compound  symmetry  system  method  remark  result
ZrSnSe4  Cmc2_1  two-dimensional (2D) nanosheet, 2 layers thick  rVV10  -  hole mass (harmonic mean over directions) 0.432 m_e
Ag4Cl2IBr  I-4  -  DFT-PBEsol  -  hole mass (harmonic mean over directions) 0.550 m_e; shear modulus (Hill average) 3.80 GPa; Young's modulus (Hill average) 11.02 GPa; highest zone-centre vibration of the computed cell 193.6 cm⁻¹; energy of mixing from Ag2ClBr and Ag2ClI in the I-42d structure -0.151 meV/atom; Poisson's ratio (Hill average) 0.450
Al4Se4TeS  Pmm2  -  DFT-PBEsol  -  hole mass (harmonic mean over directions) 1.448 m_e
InGa3P3As  Pm  -  DFT-PBEsol  -  hole mass (harmonic mean over directions) 0.182 m_e; shear modulus (Hill average) 43.34 GPa; Young's modulus (Hill average) 109.1 GPa; Poisson's ratio (Hill average) 0.259; Vickers hardness (empirical estimate) 6.544 GPa; longitudinal speed of sound in a polycrystal 5.351 km/s
Sn2LaBi3Pb2O12  R3  -  DFT-r2SCAN  -  hole mass (harmonic mean over directions) 1.819 m_e
CaUO4  R-3m  -  DFT-r2SCAN  doubtful  hole mass (harmonic mean over directions) 1.752 m_e
ZnCdGe2O6  R3  -  DFT-r2SCAN  -  hole mass (harmonic mean over directions) 1.885 m_e; energy of mixing from ZnGeO3 and CdGeO3 in the R3c structure 25.81 meV/atom
strontium zinc oxide  P3_121  -  MS1  -  hole mass (harmonic mean over directions) 2.571 m_e
MgIn2SiN4  I-42m  -  DFT-PBEsol  doubtful  hole mass (harmonic mean over directions) 1.010 m_e
HfSHBr  R3m  -  MS1  -  hole mass (harmonic mean over directions) 0.932 m_e
RhClI2  C2/m  two-dimensional (2D) nanosheet, layer count 1  HSE12s  doubtful  hole mass (harmonic mean over directions) 1.418 m_e
Ta2RuNiSi2  R3m  -  r²SCAN+rVV10  -  hole mass (harmonic mean over directions) 0.658 m_e
ScSiSe3  R-3  two-dimensional (2D) nanosheet, 2 layers thick  rVV10  -  hole mass (harmonic mean over directions) 0.308 m_e
Ba2Ag2Cu2SeS3  Cm  -  BEEF-vdW  -  hole mass (harmonic mean over directions) 0.680 m_e
Na5Cl4Br  C2/m  -  r²SCAN+D3(BJ)  doubtful  hole mass (harmonic mean over directions) 1.631 m_e
Cd3SnAt8  Pm  -  rVV10  -  hole mass (harmonic mean over directions) 1.048 m_e; shear modulus (Hill average) 7.81 GPa; Young's modulus (Hill average) 20.68 GPa; highest zone-centre vibration of the computed cell 130.8 cm⁻¹; energy of mixing from CdAt2 and SnAt2 in the R-3m structure 4.664 meV/atom; Poisson's ratio (Hill average) 0.324
Tl2VCl3F3  Fmm2  -  DFT-r2SCAN  -  hole mass (harmonic mean over directions) 1.055 m_e; largest spin moment on one atom 0.966 μB
LaLuO3  C2/m  -  r²SCAN+D4  doubtful  hole mass (harmonic mean over directions) 2.243 m_e
Mg6SSe5  C2/m  -  AM05  -  hole mass (harmonic mean over directions) 0.371 m_e
Sn6B3O9Br2Cl  R3  -  LAK  -  hole mass (harmonic mean over directions) 1.162 m_e; energy of mixing from Sn2BO3Br and Sn2BO3Cl in the P321 structure 1.861 meV/atom
FrLi2AgS2  C2/m  -  DFT-PBEsol  -  hole mass (harmonic mean over directions) 1.590 m_e; shear modulus (Hill average) 5.50 GPa; Young's modulus (Hill average) 14.00 GPa; highest zone-centre vibration of the computed cell 613.6 cm⁻¹; median energy of the optical transitions 5.352 eV; Poisson's ratio (Hill average) 0.274
MgCdZn2Te4  P3m1  -  vdW-DF2  -  hole mass (harmonic mean over directions) 0.225 m_e
Cu2ZnSiS3Se  Ama2  -  DFT-r2SCAN  -  hole mass (harmonic mean over directions) 0.511 m_e
MgSbSe2Br  C2/m  -  DFT-r2SCAN  -  hole mass (harmonic mean over directions) 1.610 m_e